Computed values

When Be2GeN2 [Cmc21] is calculated with DFT-r2SCAN, the net magnetic moment is 0.0 μB/atom.